DFT results

We ran ωB97X-D3(BJ) on gaseous RhCp(CO)2⁻ (doublet, anion of: dicarbonyl(cyclopentadienyl)rhodium) and found that its shortest Rh–C bond length (central atom to ligand) is 1.847 Å, its largest Rh–C separation between centre and ligand is 2.578 Å, its angle subtended at Rh by two C atoms is 95 °, its smallest angle between the Rh–C and Rh–Cp vectors is 132 ° and its widest angle at rhodium between carbon and a cyclopentadienyl ring centroid is 133 °.